Simulation summary

rev-vdW-DF2 gives C2H4 adsorbed on Ir(111) with an N precoverage of 5.8 nm⁻² (supercell area of 1.03 nm²) a total net Bader charge summed over the adsorbate atoms of -0.05 e, a change in work function due to adsorption of -0.39 eV and a top harmonic vibrational frequency of the adsorbed species of 3047 1/cm.
PBEsol on HSE06 geometries predicts that a defect pair of an O vacancy and C incorporated on the O sublattice in polar orthorhombic hafnium oxide [Pca2_1] (charge +1, spin 1/2, on the O site with 4 Hf at a mean 2.18 Å and the O site with 4 Hf at a mean 2.18 Å, about C1 symmetry, nucleus: Hf with 5 O at 2.04 to 2.20 Å and 1 C at 2.18 Å, 2.18 Å from the atom with the most spin) (remark: this charge is never the stable one; the electron may be partly the host's own) has an atomic spin population (Voronoi partitioning) of 0.012 electrons.
DD-PBE0 on HSE06 geometries predicts that a defect pair of the Mn interstitial and Ga on a lattice site in silicon (charge 0, spin 2, about Cs symmetry, nucleus: Si with 4 Si at 2.36 to 2.42 Å and 1 Mn at 2.74 Å, 2.74 Å from the atom with the most spin) has an atomic spin population (Voronoi partitioning) of 0.028 electrons.
HSE06 ΔSCF on r2SCAN+rVV10 geometries predicts that an N atom (in C3H9NOZr; bonded to 2 C and Zr) of the adsorbed product of the step (O)2Zr(NEtMe)2* + H2O → (O)2Zr(NEtMe)(OH)* + HNEtMe (earlier: Zr(NEtMe)4 binds at O-H and loses NEtMe as HNEtMe, then the grafted group loses NEtMe as HNEtMe to another O-H) on hydroxylated (-111) surface of monoclinic ZrO2 with 4.5 bridging OH groups per nm² (surface coverage 0.75 nm⁻²) (remark: its lab check passed, but had no case like this; the product may have lower forms) has a N 1s BE (vs. E_vac of the adsorbate-free surface, one-point calibration to experiment) of 402.22 eV.
DFT (r2SCAN) gives the 108 O atoms in amorphous In-Ga oxide (In:Ga = 3:1) (defect-free, quenched sample 5) (remark: not checked against measurements; a learned potential made the glass) a mean initial-state O 1s core-level shift (CLS) of the 19 sites with 2 In and 1 Ga nearest neighbours, relative to the mean binding energy of all O sites of -0.20 eV, a mean initial-state O 1s core-level shift (CLS) of the 5 sites with 2 In and 2 Ga nearest neighbours, relative to the mean binding energy of all O sites of 0.25 eV, a mean O 1s core-level binding-energy shift in the initial-state approximation for the 13 sites bonded to 3 In, with respect to the mean of all O sites of -0.43 eV, a mean initial-state O 1s core-level shift (CLS) of the 33 sites with 3 In and 1 Ga nearest neighbours, relative to the mean binding energy of all O sites of 0.16 eV, a mean O 1s core-level binding-energy shift in the initial-state approximation for the 27 sites bonded to 4 In, with respect to the mean of all O sites of 0.08 eV and a mean initial-state O 1s core-level shift (CLS) of the 9 sites with 1 In and 2 Ga nearest neighbours, relative to the mean binding energy of all O sites of 0.07 eV.
DFT (r2SCAN) predicts that a defect pair of Sc incorporated on the Si sublattice and a C-on-Si antisite in 4H-silicon carbide [P6_3mc] (4H polytype, charge -1, C1 symmetry, local vibrational mode: the highest of 5, mostly of atoms other than the defect's C, in a phonon gap) (remark: its lab check passed, but had no case like this) has a harmonic wavenumber of 714 1/cm, a harmonic mode frequency ω (96-site supercell, Brillouin zone sampled at one point) of 713 1/cm, a harmonic frequency with ¹³C substituted for ¹²C at the defect C atom of 713 1/cm and a harmonic LVM frequency ω with ¹³C instead of ¹²C at one neighbour 1.65 Å from the defect C atom of 700 1/cm.
DFT (r2SCAN) predicts that an O atom (bonded to 4 In; 3.77 Å from the defect) at interstitial H (charge +1; as a hydroxyl; nearest metals Ga at 2.4 Å, Zn at 2.4 Å, Zn at 2.7 Å, In at 3.0 Å and In at 3.2 Å) in amorphous In-Ga-Zn oxide (In:Ga:Zn = 3:1:1) (remark: such values missed their lab check; a learned potential made the glass) has an oxygen-17 quadrupolar coupling C_Q of 1.22 MHz and an EFG tensor asymmetry of 0.82.
RPBE on r2SCAN geometries gives Rh incorporated on the Ti sublattice in orthorhombic titanium monosilicide [Pnma] (remark: not checked against measurements) a Rh impurity formation energy, referenced to bulk Rh and bulk Ti of 1.24 eV.
PBE0-D3(BJ) on r2SCAN+rVV10 geometries predicts that one Ne atom in amorphous Al3O3N (at one cell's lowest site, centred 2.51 Å from the nearest atom of the undisturbed glass, closest contact Ne to O 2.61 Å) (remark: not checked against measurements; a learned potential made the glass) has an E_sol (vs. free gas, < 0 if bound) of 0.25 eV.
rev-vdW-DF2 predicts that the band of the antisymmetric W-F stretch of F bonded to Ru and W (one mode per cell) at the reacting site before the step WF4* → WF3* + F* (earlier: WF6 dissociates at its bond to F, then the fragment gives F to the face) on bare Ru(0001) surface (1.0 nm² surface cell) has a mean length of the bonds involved in the stretch of 1.953 Å.
ωB97M-V/SMD//B3LYP-D4 gives H2O2 oxidation of the Si–H bond of the Si model cluster Si(SiH3)3–H in water (no additional explicit waters, 1 M etchant, concerted oxidation) (remark: this method missed its lab check) a relative electronic energy of the pre-reactive complex (separated reactants set to zero) of -13.9 kJ/mol and an electronic energy ΔE of the product complex referenced to the free reactants of -428.5 kJ/mol.
optB86b-vdW on r2SCAN geometries gives vacancy-assisted Zn migration in hexagonal tantalum nitride [P-62m] (at a Ta lattice site with a paired Ta vacancy, rich limits bounded by the pure elements or by spontaneously forming vacancies, no competing compounds included) (remark: the same calculation in r2SCAN missed its lab check; may not be converged with the cell's size; diffusion in real samples may be far faster) an activation energy of diffusion with equilibrium vacancies, Ta-rich of 6.92 eV and an activation energy of diffusion with equilibrium vacancies, N-rich of 4.24 eV.
HSE06-D3(BJ)//r2SCAN+rVV10 gives the reaction Al* + 3 F* + 3 Hdmae(g) → Al vacancy + Al(dmae)3(g) + 3 HF(g) (dmae = 2-dimethylaminoethoxide) at a top Al atom (originally bonded to 6 F) on α-AlF3(01-12), six-coordinated site (1.92 nm² supercell) (remark: r2SCAN+rVV10 missed its lab check on which materials etch) an overall reaction energy per removed atom of 5.10 eV.
ωB97M-V//ωB97X-D3(BJ) predicts that the reactant complex of the gas-phase ligand exchange SnH(CH3)3 + AlH3 → SnH2(CH3)2 + AlH2(CH3) (singlet) (remark: not checked against measurements) has an enthalpy relative to the separated reactants at 298 K of -44.4 kJ/mol.
PBEsol ΔSCF on HSE06 geometries gives an O atom (bonded to 1 Zn at 1.93 Å and 2 In at 2.06 Å; 2.7 Å from the defect's centre; 2.8 Å into the amorphous InGaZnO4 from the interface) at a Ga vacancy with added H (charge -2; 1.1 Å into the amorphous InGaZnO4 from the interface) in a stack of a-SiO2 on a-InGaZnO4 (model 2) (remark: atoms' shifts narrowly missed their lab check; one small model of the interface; includes a wider rearrangement of the stack; atoms move off their sites) an O 1s core-level shift relative to the same atom in the defect-free structure of -0.57 eV, an initial-state part of the defect-induced O 1s BE shift (same atom, with vs. without the defect) of -0.43 eV and a final-state term of ΔE_B(O 1s) relative to the same atom in the defect-free model of -0.14 eV.
r2SCAN+rVV10 gives the reaction O-H* + InMe3 → O-InMe2* + CH4 (first ligand exchange) on β-Si3N4(0001) with respective OH and NH surface densities of 6.0 and 6.0 nm⁻² (cell area 1.50 nm²) a d(In–O) of the new bond in the product of 2.08 Å.
harmonic transition-state theory on optB88-vdW//rev-vdW-DF2 predicts that the reaction Al(CH3)2(Cp)* → Al(CH3)(Cp)* + CH3* on Al/Co-terminated CoAl(110) (remark: the same calculation in rev-vdW-DF2 missed its lab check on barriers; an adsorbate's ring lies on the surface, and has nearly left its metal; no saddle, as the path falls straight to the products) has a log10 k_fwd (s⁻¹) at 200 °C of 13.0, a log10 k_fwd (s⁻¹) at 300 °C of 13.1, a log10 k_fwd (s⁻¹) at 400 °C of 13.1 and a 300 °C reverse rate constant per site at unit coverages, log10(k/s⁻¹) of 0.8.
HISS gives a defect pair of the O self-interstitial and W incorporated on the In sublattice in monoclinic IGZO [P2/m] (cation-ordered model, 6-fold O-coordinated In site, mean neighbour distance 2.19 Å, spin moment 1 μB at charge +2 and 0 μB at charge +1, higher-energy local minimum at charge +1) (remark: one charge is never the lowest (negative U); such barriers missed their lab check, and real ones can be far lower) a classical barrier for electron capture at charge state +2 (configuration-coordinate diagram) of 0.13 eV, a nonradiative electron capture barrier in the Marcus approximation, charge state +2 before capture of 0.09 eV and a non-radiative hole-capture barrier by Marcus theory, starting from charge state +1 of 0.00 eV.
PBE0-D3(BJ)//ωB97X-D3(BJ) gives the gas-phase ion-pair formation e⁻ + VEt4 → VEt3⁺ (rearranged) + C2H5⁻ + e⁻ (remark: not checked against measurements) a thermochemical threshold at 0 K of 8.53 eV.
ωB97X-D3(BJ) gives the product complex of the gas-phase ligand exchange NbH3Cl2 + AlH3 → NbH4Cl + AlH2Cl (singlet) a scissile Nb–Cl bond distance of 3.51 Å, a Nb–Cl Mayer BO (bond cleaved in the reaction) of 0.06, a scissile Al–H bond distance of 1.73 Å, an Al–H Mayer BO (bond cleaved in the reaction) of 0.45, a d(Nb–H) for the bond formed by the reaction of 1.88 Å and a Nb-H Mayer bond order (bond formed by the reaction) of 0.51.
hybrid DFT (HSE06) predicts that the Pd interstitial in rutile germanium dioxide (Δμ_i = 0 for all elements, relative to the elemental phases) (remark: a lower state may be missing; a hybrid suits this metal reservoir poorly; not checked against measurements) has a ΔH_f (E_F = E_VBM + E_g/2) of 5.50 eV, a q minimizing the formation energy E_f(q) at E_F = E_g/2 above the VBM of 2 e, a ΔE_f(q = +4) with the Fermi energy at the VBM of -0.41 eV, a ΔE_f(q = +3) with the Fermi energy at the VBM of 0.13 eV, a ΔE_f(q = +2) with the Fermi energy at the VBM of 1.72 eV and a ΔE_f(q = +1) with the Fermi energy at the VBM of 4.34 eV.
HSE06 on r2SCAN geometries predicts that a Ga atom (bonded to 4 O; 2.82 Å from the defect) at an O vacancy (charge 0; the missing O was bonded to 3 Ga and 1 Zn; nearest metals Ga at 1.4 Å, Ga at 1.8 Å, Zn at 2.6 Å, Ga at 2.8 Å and Ga at 3.5 Å) in amorphous Ga-Zn mixed oxide with a molar Ga-to-Zn ratio of 5:1 (remark: such values missed their lab check; a learned potential made the glass; includes a lasting rearrangement of the glass) has a nuclear quadrupole coupling constant C_Q of ⁷¹Ga of 24.3 MHz.
DFT-PBEsol gives Hf0.5Zr0.5O2 (polar orthorhombic Pca2₁) doped with Eu on 6.25% of the cation sublattice and charge-balanced by vacancies on 1.56% of O sites (stress-free, single Hf15Zr15Eu2O63 special quasirandom structure, lowest-barrier path found without constraints for polarization reversal in 32 formula units) (remark: not checked against measurements) a polarization switching barrier of 39.2 meV per formula unit.
DFT (r2SCAN) predicts that interstitial-type Ga defect near the boundary of non-crystalline Al2O3 on non-crystalline InGaZn4O7 (4.7 Å into the amorphous Al2O3 from interface 1, bonded to 5 O at charge +3, bonded to 1 Al + 2 O at charge +1, Fermi level at the VBM of amorphous InGaZn4O7, against α-Ga) (remark: one site in one model; not converged with the cell's size; not checked against measurements) has an E_f (q = +3) of -4.71 eV and an E_f (q = +2) of -2.18 eV.
LAK on r2SCAN geometries gives an O atom (bonded to 2 In and 2 Zn; 3.60 Å from the defect) at interstitial H (charge +1; as a hydroxyl; nearest metals Zn at 2.4 Å, Ga at 2.4 Å, In at 2.4 Å, Zn at 2.6 Å and In at 2.7 Å) in a-In–Ga–Zn–O with cation ratio In:Ga:Zn = 2:1:3 (remark: such values missed their lab check; a learned potential made the glass; includes a lasting rearrangement of the glass; the sign means little, as η is near 1) an oxygen-17 quadrupolar coupling C_Q of -1.63 MHz.
ωB97M-V/C-PCM//B3LYP-D4 predicts that the oxidation of the Ge–Si linkage in the SiGe model compound Ge(GeH3)(SiH3)(OH)–SiH3 with AcOOH in H2O (3 extra explicit H2O, [etchant] = 1 M, multistep oxidation pathway) (remark: this method missed its lab check; the vibrations don't confirm a saddle; ωB97M-V's barriers for Ge and SiGe are far above those from measured etch rates) has a Gibbs free energy barrier at 25 °C (largest rise from the reactants or any preceding minimum) of 81.4 kJ/mol and a lg(k/s⁻¹) per bond from Eyring theory at 25 °C and c(etchant) = 1 mol/L of -1.5.
r2SCAN ΔSCF on r2SCAN+rVV10 geometries gives a surface O atom (bonded to 2 H and Al; donating an H bond to O; 0.2 Å below the adsorbate-free surface's top heavy atom) beside intact adsorbed HfCl4 on α-Al2O3(0001) after hydroxylation, with 5.1 OH/nm² in terminal and 5.1 OH/nm² in bridging positions (surface coverage 0.73 nm⁻²) (remark: its lab check passed, but had no case like this; a bond of the surface opens) an O 1s BE (vs. E_vac of the adsorbate-free surface, one-point calibration to experiment) of 539.69 eV, an O 1s BE shift from the substrate signal of 3.17 eV, an O 1s BE shift from the substrate line (initial-state part only) of 2.04 eV and a final-state component of the O 1s CLS (referenced to the substrate line) of 1.13 eV.
RPBE//rev-vdW-DF2 predicts that the reaction CH3NH2* → CH2NH2* + H* on Mo/Si-terminated tetragonal MoSi2(110) (remark: not checked against measurements) has a ΔE_rxn (species adsorbed separately) of 0.68 eV.
RPBE//rev-vdW-DF2 gives iodine loss from adsorbed SiI3OCH(CH3)2 (SiI3OCH(CH3)2* → SiI2OCH(CH3)2* + I*) on the Si/Ti-terminated C54-TiSi2(131) slab with bulk axes a < b < c (remark: it probably has a faster way to split) an E_TS − E(gas-phase reactant) of -0.88 eV.
r2SCAN+rVV10 gives a 6-atom Zn cluster on monolayer MoTe2 (lowest flat-lying form) a minimum Zn-Zn interatomic distance in the cluster of 2.45 Å, a d_min to surface Te of 3.03 Å, a Bader net charge on the supported cluster (positive = electron-deficient) of 0.40 e, a cluster net spin magnetic moment from Hirshfeld analysis of 0.0 μB and an adhesion energy from a single-point free-cluster reference at the supported geometry (positive if bound) of 2.13 eV.
harmonic transition-state theory on r2SCAN+rVV10//rev-vdW-DF2 gives MoO2Cl2* dissociation to MoO2Cl* + Cl* on CH3/Mo(110) with 3.6 CH3 species/nm² (supercell area of 1.12 nm²) (remark: the same calculation in rev-vdW-DF2 missed its lab check on clean surfaces' barriers; may be too fast, as any rise to the separated fragments isn't counted) a log10 k_fwd (s⁻¹) at 200 °C of 6.7, a log10 k_fwd (s⁻¹) at 300 °C of 7.7 and a log10 k_fwd (s⁻¹) at 400 °C of 8.4.
PW6B95-D3(BJ)//ωB97X-D3(BJ) predicts that the reactant complex (RC) for SnCl4 + (CH3)3CNH2 → Sn((CH3)3CNH)Cl3 + HCl (protolysis, gas phase) (singlet spin state) (remark: not checked against measurements) has an enthalpy relative to the separated reactants at 298 K of -63.1 kJ/mol.